r2SCAN gives Ba$_{2}$MgAu intermetallic (P4/mmm) a mean Bader effective charge Q$_{B}$ of Ba of 1.07 e, a mean Bader effective charge Q$_{B}$ of Mg of -0.72 e and a mean Bader effective charge Q$_{B}$ of Au of -1.41 e.

r2SCAN predicts that Ca5Pd2Bi (I4/mcm) has a mean Bader effective charge Q$_{B}$ of Ca of 1.28 e, a mean Bader effective charge Q$_{B}$ of Pd of -2.07 e and a mean Bader effective charge Q$_{B}$ of Bi of -2.27 e.

r2SCAN+rVV10 predicts that Ca$_{6}$GaSb$_{2}$ (calcium gallium antimonide) (P$\bar{6}$2m) has a mean Bader effective charge Q$_{B}$ of Ca of 1.28 e, a mean Bader effective charge Q$_{B}$ of Ga of -3.05 e and a mean Bader effective charge Q$_{B}$ of Sb of -2.31 e.

r2SCAN predicts that Ti$_{8}$FeNi$_{3}$ intermetallic (P4/mmm) has a mean Bader effective charge Q$_{B}$ of Ti of 0.77 e, a mean Bader effective charge Q$_{B}$ of Fe of -1.50 e and a mean Bader effective charge Q$_{B}$ of Ni of -1.42 e.

r2SCAN+rVV10 predicts that Sr$_{4}$InN (strontium indium nitride) (Cmcm) has a mean Bader effective charge Q$_{B}$ of Sr of 1.18 e, a mean Bader effective charge Q$_{B}$ of In of -2.68 e and a mean Bader effective charge Q$_{B}$ of N of -2.05 e.

r2SCAN gives La$_{2}$Rh$_{4}$PtAs$_{3}$ (lanthanum rhodium platinum arsenide) (P$\bar{4}$m2) a mean Bader effective charge Q$_{B}$ of La of 1.58 e, a mean Bader effective charge Q$_{B}$ of Rh of -0.45 e, a mean Bader effective charge Q$_{B}$ of Pt of -0.67 e and a mean Bader effective charge Q$_{B}$ of As of -0.23 e.

r2SCAN gives V$_{12}$CrAl$_{3}$ intermetallic (Pmmm) a mean Bader effective charge Q$_{B}$ of V of 0.18 e, a mean Bader effective charge Q$_{B}$ of Cr of -0.80 e and a mean Bader effective charge Q$_{B}$ of Al of -0.44 e.

r2SCAN predicts that Zr2PtGe (P21/m) has a mean Bader effective charge Q$_{B}$ of Zr of 1.66 e, a mean Bader effective charge Q$_{B}$ of Pt of -2.10 e and a mean Bader effective charge Q$_{B}$ of Ge of -1.22 e.

r2SCAN gives Y2Ta4Zn3N3 (C2/c) a mean Bader effective charge Q$_{B}$ of Y of 1.65 e, a mean Bader effective charge Q$_{B}$ of Ta of 1.16 e, a mean Bader effective charge Q$_{B}$ of Zn of -0.80 e and a mean Bader effective charge Q$_{B}$ of N of -1.85 e.

r2SCAN predicts that CrZn$_{12}$ intermetallic (I4/mmm) has a mean Bader effective charge Q$_{B}$ of Cr of 0.75 e and a mean Bader effective charge Q$_{B}$ of Zn of -0.06 e.

r2SCAN predicts that Y2Pd5Au (I4/mmm) has a mean Bader effective charge Q$_{B}$ of Y of 1.75 e, a mean Bader effective charge Q$_{B}$ of Pd of -0.56 e and a mean Bader effective charge Q$_{B}$ of Au of -0.72 e.

r2SCAN+rVV10 predicts that NaCuIn$_{2}$Te$_{4}$ (sodium copper indium telluride) (I$\bar{4}$) has a mean Bader effective charge Q$_{B}$ of Na of 0.81 e, a mean Bader effective charge Q$_{B}$ of Cu of 0.25 e, a mean Bader effective charge Q$_{B}$ of In of 0.82 e and a mean Bader effective charge Q$_{B}$ of Te of -0.68 e.

r2SCAN predicts that SrPdSi$_{3}$ (strontium palladium silicide) (I4mm) has a mean Bader effective charge Q$_{B}$ of Sr of 1.38 e, a mean Bader effective charge Q$_{B}$ of Pd of -1.11 e and a mean Bader effective charge Q$_{B}$ of Si of -0.09 e.

r2SCAN predicts that TiNiAuAl intermetallic (F$\bar{4}$3m) has a mean Bader effective charge Q$_{B}$ of Ti of 1.47 e, a mean Bader effective charge Q$_{B}$ of Ni of -0.94 e, a mean Bader effective charge Q$_{B}$ of Au of -2.12 e and a mean Bader effective charge Q$_{B}$ of Al of 1.58 e.

r2SCAN gives MgFeP (magnesium iron phosphide) (Pnma) a mean Bader effective charge Q$_{B}$ of Mg of 1.64 e, a mean Bader effective charge Q$_{B}$ of Fe of 0.20 e and a mean Bader effective charge Q$_{B}$ of P of -1.84 e.

r2SCAN predicts that PbAsO$_{2}$Cl (P2$_{1}$2$_{1}$2$_{1}$) has a mean Bader effective charge Q$_{B}$ of Pb of 1.42 e, a mean Bader effective charge Q$_{B}$ of As of 1.78 e, a mean Bader effective charge Q$_{B}$ of O of -1.24 e and a mean Bader effective charge Q$_{B}$ of Cl of -0.72 e.